Simulation summary

Li2AgPr3Cl12 in P-6, no. 174, temperature: 300
functional: PET-OMat, anharmonic (SCPH), static frequency at 300 K, on a structure that the potential relaxed and DFT didn't
static-limit frequency of the softest q = 0 optical phonon at room temperature from SCPH with a machine-learned force field: -20 cm-1

Ag2SrCaCl6 in R-3, temperature: 300
functional: PET-OMAD, anharmonic (SCPH), static frequency at 300 K (on a structure that the potential relaxed and DFT didn't)
static-limit frequency of the softest q = 0 optical phonon at room temperature from SCPH with a machine-learned force field: 30 cm-1

ilmenite-type silver antimonate, temperature: 300
functional: PET-MAD, anharmonic (SCPH), static frequency at 300 K, on a structure that the potential relaxed and DFT didn't
static-limit frequency of the softest q = 0 optical phonon at room temperature from SCPH with a machine-learned force field: 66 cm-1

PbBr2 in P321, temperature: 300
functional: PET-OMAD, anharmonic (SCPH), static frequency at 300 K (on a structure that the potential relaxed and DFT didn't)
static-limit frequency of the softest q = 0 optical phonon at room temperature from SCPH with a machine-learned force field: -10 cm-1

NaAsTe2 in R-3m, no. 166, temperature: 300
functional: PET-OMAD, anharmonic (SCPH), static frequency at 300 K (on a structure that the potential relaxed and DFT didn't)
static-limit frequency of the softest q = 0 optical phonon at room temperature from SCPH with a machine-learned force field: 80 cm-1

RbBiTe2 in R-3m, no. 166, temperature: 300
functional: PET-OMAD, anharmonic (SCPH), static frequency at 300 K (on a structure that the potential relaxed and DFT didn't)
static-limit frequency of the softest q = 0 optical phonon at room temperature from SCPH with a machine-learned force field: 51 cm-1